First-principles data

Formula & Case & Theory & Remark & ¹⁷O QCC (C_Q) [MHz] \\
\hline
amorphous InGaZnO4 of low density (5.53 g/cm³) & O atom (bonded to 2 Ga and 1 Zn at 1.80 to 2.03 Å), defect-free, quenched sample 1 & r2SCAN with semicore states & such values missed their lab check; a learned potential made the glass & 4.63 \\
amorphous In-Ga oxide (In:Ga = 1:5) & O atom (bonded to 1 In and 2 Ga; 3.23 Å from the defect) at an O vacancy holding one H (charge -1; as H on metal; the missing O was bonded to 1 In and 2 Ga; nearest metals Ga at 1.9 Å, In at 2.0 Å, Ga at 2.4 Å, Ga at 3.4 Å and Ga at 3.6 Å) & HSE06 on r2SCAN geometries & such values missed their lab check; a learned potential made the glass; metals trap two of the electrons, and in HSE06 such forms are almost never as stable as charge +1 & 4.86 \\
amorphous In-Ga-Zn oxide (In:Ga:Zn = 2:2:1) & O atom (bonded to 1 In, 1 Ga and 2 Zn at 1.87 to 2.33 Å), defect-free, quenched sample 6 & r2SCAN with semicore states & such values missed their lab check; a learned potential made the glass & 4.07 \\
amorphous InZnO_x (In/Zn = 1/2) & O atom (bonded to 4 Zn; 3.05 Å from the defect) at an O vacancy holding two H (charge 0; as two H on metals; the missing O was bonded to 4 In; nearest metals In at 2.3 Å, In at 2.6 Å, In at 2.6 Å, In at 2.8 Å and Zn at 3.0 Å) & LAK on r2SCAN geometries & such values missed their lab check; a learned potential made the glass & 2.64 \\